Calculated properties

## double perovskite RuLa2LiO6, -1% uniaxial strain along [100]
hybrid DFT (HSE06) results
calculated bandgap: 2.26 eV

## orthorhombic CaAg2SiS4 (Pmn21), +3% biaxial strain in the (001) plane, other dimensions held
hybrid DFT (HSE06) results
calculated bandgap: 2.86 eV

## monoclinic Ga2In2STe5 (Cm), +4.5% biaxial strain in the (100) plane, other dimensions held
DFT-PBEsol results
calculated bandgap: 0.00 eV

## tetragonal Ni9FeNb2 (P4/mmm), on the lattice of Zr2FeNi9
HISS results
calculated bandgap: 0.00 eV

## C9H5N (P-1), -0.75% biaxial strain in the (001) plane
r²SCAN+D3(BJ) results
calculated bandgap: 3.06 eV

## tetragonal CoZnC4N4Se4 (I-4)
hybrid DFT (HSE06) results
calculated bandgap: 3.38 eV

## rhombohedral Si3Ge6C (R3m), -1% uniaxial strain along [0001]
DFT-PBEsol results
calculated bandgap: 0.00 eV

## rhombohedral CdSiF6 (R-3)
DD-r²SCANH results
calculated bandgap: 11.00 eV